- Rh$_{2}$AgSn$_{4}$ (R$\bar{3}$m), (10$\bar{1}$1) facet, film thickness 7.3 Å: TM work function 4.32 eV